| Crystal | Symmetry | System | Functional | Remark | Change in the rigid work of separation per Mo atom (from the pure crystal's) [eV] | Peak traction (in rigid separation, estimated at r2SCAN's peak opening) [GPa] | Relative change in the peak traction (from the pure crystal's, estimated at r2SCAN's peak opening) [%] |
|---|---|---|---|---|---|---|---|
| cubic elemental rhodium | No. 225 | (111) cleavage through a layer of substitutional Mo on Rh sites, Mo areal density 4.0 nm⁻², i.e. 1 per 4 in-plane primitive cells, uncharged cell, interlayer spacing 2.19 Å at the cut | r²SCAN+rVV10 on r²SCAN geometries | not checked against measurements; r2SCAN probably overstates the clean faces' magnetism | 0.56 | 38.7 | 4.4 |